At the MACE-MPA-0 (machine-learned potential) level, Ge3Si [R3m, rhombohedral] ((0001) in-plane biaxial strain of +3%, no out-of-plane cell relaxation) (remark: without LO-TO splitting) shows a highest phonon wavenumber at q = 0 (without LO–TO splitting) of 318 cm^-1.

According to DFT (PBEsol), As2BeGe2P2Zn [P1, triclinic] has a formation enthalpy of -0.18 eV per atom.

At the EAM (force field) level, Ag3Al5 [Fmm2] shows a volume of 16.7 Å³/atom.

At the HSE06 hybrid DFT level, Rb2NbSeBr3F2 [Fmm2] shows a calculated smallest direct gap of 2.751 eV and a direction-averaged hole mass m_h (harmonic mean) of 1.365 m_0.

At the DFT-LDA level, Y3ZnGa3Ge2 [P-62m] (remark: doubtful: it includes the strain energy of another functional's geometry) shows a formation enthalpy of -0.68 eV per atom.

According to r2SCAN meta-GGA, Si5Sn [Imm2, orthorhombic] (remark: without LO-TO splitting) has a highest phonon wavenumber at q = 0 (without LO–TO splitting) of 503 cm^-1.

At the HSE06 hybrid DFT level, chalcopyrite silver aluminum selenide (at p = 1.5 GPa) shows a calculated band-gap energy of 2.39 eV. In experiments on AgAlSe2 (chalcopyrite, I-42d) at ambient pressure, the band gap is 2.55 eV.

At the HSE06 hybrid DFT level, Nb5Ni [Cmmm] (+2% biaxial strain in the (001) plane) shows a calculated band-gap energy of 0.00 eV.

At the HSE06 hybrid DFT level, Mg2Cd2HgTe5 [R3m] (at 3 GPa) shows a lowest zone-center optical phonon frequency (negative if imaginary) of 17.70 cm^-1.

At the PET-OMat-S (machine-learned potential) level, C4Nb2RuW [P3m1, trigonal] shows a Hill shear modulus of 151.9 GPa, a modulus of elasticity (Hill average) of 390.1 GPa, a C11 of 486.5 GPa, a C12 of 199.9 GPa, a C13 of 158.7 GPa and a C33 of 723.2 GPa.

According to optB88-vdW, BaPbSe2 [R-3m, rhombohedral] has a volume of 33.5 Å³/atom.

According to DFT (PBEsol), n = 3 Ruddlesden-Popper Ba4O10Pb3 has a formation enthalpy of -1.88 eV per atom.

At the HSE06 hybrid DFT level, Cu2Pd5Pt [I4/mmm, tetragonal] shows a formation enthalpy of -0.14 eV per atom.

At the HSE06 hybrid DFT level, CdS3SeZn3 [Amm2, orthorhombic] shows a formation enthalpy of -0.87 eV per atom.

At the DFT (PBEsol) level, CdCu2Se3SnTe [Cm, monoclinic] shows a formation enthalpy of -0.29 eV per atom.

At the DFT-LDA level, Br2F2Pt [Cmmm, orthorhombic] shows a formation enthalpy of -1.17 eV per atom.